Calculated properties

formula  space group  system  method  remark  result  measured
Sn3Se4Te2  P-3m1  +1% biaxial strain in the (0001) plane  PBE+D3(BJ)  -  cell volume per atom 27 Å³ per atom  -
tetragonal Ba$_2$BiTaO$_6$  P4/mmm  -  SevenNet-0 (machine-learned potential)  -  cell volume per atom 16 Å³ per atom  -
tetragonal Ni$_2$Cu$_3$Al$_5$  P4/mmm  -  LDA  -  cell volume per atom 12 Å³ per atom  -
TiN  -  +2% biaxial strain in the (001) plane  PET-MAD-S 1.6 (machine-learned potential)  -  lowest zone-center optical phonon frequency (negative if imaginary) 480.9 cm⁻¹  -
rhombohedral Mg$_5$S$_4$Se  R3m  -  PET-OMAD-S (machine-learned potential)  -  shear modulus (VRH average) 16.15 GPa; Young's modulus (Voigt–Reuss–Hill average) 44.02 GPa; elastic constant C$_{11}$ 80.82 GPa; elastic constant C$_{12}$ 42.74 GPa; elastic constant C$_{13}$ 37.53 GPa; elastic constant C$_{33}$ 85.64 GPa  -
C15 HfV2  Fd-3m  -2% biaxial strain in the (001) plane  PBEsol  -  near-Fermi-level density of states (DOS, window half-width ≈ 0.2 eV) 1.988 states/eV per atom; energy relative to the unstrained structure 1.435 meV per atom; direction-averaged in-plane stress σ$_{ip}$ (positive for tension) -1.397 GPa  -
orthorhombic Cu$_3$Al$_5$  Pmm2  -2.25% uniaxial strain along [001]  PBE+D3(BJ)  -  near-Fermi-level density of states (DOS, window half-width ≈ 0.2 eV) 0.336 states/eV per atom  -
trigonal CdHg$_2$S$_3$  P3m1  -  PBE  -  compression modulus 51 GPa  -
rhombohedral In$_5$NP$_2$As$_2$  R3m  -  PET-OMAD-S (machine-learned potential)  -  compression modulus 65 GPa  -
tetragonal RuPtPd$_4$Si$_6$  I-42m  -  PET-OMat-S (machine-learned potential)  without LO-TO splitting  maximum zone-center phonon frequency (no LO-TO splitting) 434 cm⁻¹  -
rhombohedral LaAlO$_3$  -  -  PBE  -  a 5.411 Å; c-axis lattice parameter 13.19 Å; density ρ 6.373 g/cm^3; nearest-neighbor distance averaged over all atoms 2.036 Å  a = 3.792 Å (pseudocubic, 298 K, pseudocubic cell), density 6.532 g/cm³ (perovskite, from unit-cell volume)
W2MoO9  P-3m1  -  PBEsol  -  a 5.378 Å; c-axis lattice parameter 6.584 Å; density ρ 6.119 g/cm^3; nearest-neighbor distance averaged over all atoms 1.899 Å; shortest bond length from W to its first coordination sphere 1.904 Å; distance from tungsten to the furthest atom in its first coordination sphere 1.904 Å  -
cubic In$_3$GaP$_4$  P-43m  -  PET-MAD-S 1.6 (machine-learned potential)  -  formation energy per atom -0.4 eV per atom  -
MgHg4Se2Te3  I-4m2  -  RPBE  -  cell volume per atom 35 Å³ per atom  -
orthorhombic TaNbAsP  Imm2  -0.75% biaxial strain in the (001) plane  r2SCAN  doubtful: the average over energy may be far from the value at the Fermi level itself, and can even change the other way  near-Fermi-level density of states (DOS, window half-width ≈ 0.2 eV) 0.144 states/eV per atom  -
tetragonal MgLu$_2$O$_4$  I4/mmm  at 6 GPa  MACE-MPA-0+D3(BJ) (machine-learned potential)  without LO-TO splitting  maximum zone-center phonon frequency (no LO-TO splitting) 979 cm⁻¹  -
D022 NbAl3  I4/mmm  +3.6% uniaxial strain along [001]  r2SCAN  -  near-Fermi-level density of states (DOS, window half-width ≈ 0.2 eV) 0.126 states/eV per atom; energy relative to the unstrained structure 16.79 meV per atom; σ$_{uniaxial}$ (tensile > 0) 9.386 GPa  -
tetragonal Mo$_4$FeCoB$_4$  P4/m  -1% biaxial strain in the (110) plane  MACE-MPA-0 (machine-learned potential)  -  cell volume per atom 10 Å³ per atom  -
4H-SnS2  P63mc  -0.8% biaxial strain in the (0001) plane  PBE+D3(BJ)  -  ε$_{zz}$ (z normal to the (0001) plane) 0.617 %  -
rock-salt PbSe  Fm-3m  -1.6% uniaxial strain along [110]  PBEsol  -  lowest zone-center optical phonon frequency (negative if imaginary) 48.81 cm⁻¹  -
Ni3Cu4  C2/m  -  PBEsol  -  largest on-site spin moment 0.124 μ_B  -
rhombohedral Ga$_2$Al$_2$Sb$_3$As  R3m  -  PBE  -  lowest zone-center optical phonon frequency (negative if imaginary) 38.94 cm⁻¹  -
monoclinic In$_3$SbSe$_3$Te$_3$  Pm  -  PBE+D3(BJ)  without LO-TO splitting  maximum zone-center phonon frequency (no LO-TO splitting) 188 cm⁻¹  -
Zr$_2$InC MAX phase  P6$_3$/mmc  -  LDA  doubtful: it includes the strain energy of another functional's geometry  formation energy per atom -0.8 eV per atom  -